Simulation summary

With PET-MAD, by heating in classical dynamics, we obtain for TlWSbO6 (Ima2) (temperature: 1200) a temperature of the first symmetry change of the time-averaged structure in molecular dynamics with a universal interatomic potential of 712 K. With PET-OMat, by heating in classical dynamics, we obtain for PdPtF6 (R-3) (temperature: 1200) a temperature of the first symmetry change of the time-averaged structure in molecular dynamics with a universal interatomic potential of 1050 K. Calculations on tetragonal CsRbAl₂Ti₂O₈ (P4̄) (temperature: 1200) with PET-MAD, by heating in classical dynamics yield a temperature of the first symmetry change of the time-averaged structure in molecular dynamics with a universal interatomic potential of 262 K. With PET-OMat, by heating in classical dynamics, we obtain for monoclinic NpPt₂Ge₂ (P2₁/c) (temperature: 1200) a temperature of the first symmetry change of the time-averaged structure in molecular dynamics with a universal interatomic potential of 638 K. With PET-OMat, by heating in classical dynamics, we obtain for orthorhombic NaFeBr₄ (P2₁2₁2₁) (temperature: 800) a temperature of the first symmetry change of the time-averaged structure in molecular dynamics with a universal interatomic potential of 125 K. Calculations on Cu2NiO3 (C2/m) (temperature: 1200) with PET-OMat, by heating in classical dynamics yield a temperature of the first symmetry change of the time-averaged structure in molecular dynamics with a universal interatomic potential of 112 K. Calculations on Ca2Fe3O8 (C2) (temperature: 800) with PET-OMat, by heating in classical dynamics yield a temperature of the first symmetry change of the time-averaged structure in molecular dynamics with a universal interatomic potential of 575 K.